DFT results

## MoNi6Zn (P4/mmm)
DFT-r2SCAN results
Re(ε) at 633 nm: -10
imaginary part of the dielectric constant at a wavelength of 633 nm: 39

## Sr2Ag4ZnGa3 (P-4m2)
DFT-r2SCAN results
Re(ε) at 633 nm: -16
imaginary part of the dielectric constant at a wavelength of 633 nm: 13